HfWTi2O8 [Cmmm] / PBEsol / density of states within about 0.4 eV of the Fermi energy 0.527 states/eV per atom / modulus of rigidity (Hill average) 98.91 GPa / modulus of elasticity (Hill average) 260.3 GPa / Poisson's ratio νH in the Hill approximation 0.316 / polycrystalline longitudinal sound velocity 7.084 km/s / polycrystalline transverse sound velocity 3.677 km/s
CdSe [R3m], neutral vacancy on the Cd sublattice (V_Cd) (site 3 of 3), 24-atom cell, Se-rich / MACE-MPA-0+D3(BJ) (machine-learned potential) / formation enthalpy 1.2 eV
Hf3Si2 [P4/mbm], Li substituting for Si, 1 in 12 / vdW-DF-cx / density of states within about 0.4 eV of the Fermi energy 0.716 states/eV per atom
Zr6ZnSb2 [P31m], neutral H in an interstitial position (H_i), 27-atom cell, from the pure elements / r2SCAN / formation enthalpy -0.8 eV
Hf2Zr3Al [Amm2] / r2SCAN / Zr–neighbour distance averaged over the 12 closest atoms 3.142 Å
CaZr3N4 [P6_3/mmc], Ti dopant on a Zr site (Ti_Zr) (site 2 of 2), 1 in 18 / HSE06 / density of states within about 0.4 eV of the Fermi energy 0.192 states/eV per atom
Ba2Pt6GaGe [R-3m], neutral Pt self-interstitial (Pt_i), 30-atom cell, from the pure elements / PET-OMAD-S (machine-learned potential) / formation enthalpy 0.9 eV
Pd3Au13 [Amm2] / r2SCAN+D3(BJ)-ATM / density of states within about 0.4 eV of the Fermi energy 0.280 states/eV per atom
InGaAsSb [P3m1] / r2SCAN / a-axis length 4.316 Å / lattice parameter c 7.112 Å
Zn2Cr3GaSe8 [R-3m], neutral vacancy on the Se sublattice (V_Se) (next to 3 Cr and 1 Zn), 28-atom cell / PBE0 (remark: not the ground state; doubtful: the moment doesn't fit the electron count, so bands are partly filled on this k-mesh) / calculated widest DOS gap near the Fermi level EF 0.293 eV / calculated HOMO-LUMO energy gap ΔEHL 0.000 eV / total spin magnetic moment of the cell 19.75 μ_B / maximum local spin moment 3.529 μ_B
NaLa2TlSe3S [Pm] / HSE06 / calculated E_gap 2.2 eV
Mg14ZnGa [P-6m2], neutral H in an interstitial position (H_i), 48-atom cell, from the pure elements / WC (remark: doubtful: it includes the strain energy of another functional's geometry) / formation enthalpy 0.0 eV